Calculated properties

With DFT-r2SCAN, we obtain for Ag2Sb2Se3S3 (Cm, no. 8) a theoretical E_gap of 0.0 eV. With HSE06+D3(BJ), we obtain for SiBiTe3 (R-3, no. 148) a CBM effective mass of 0.14 m₀.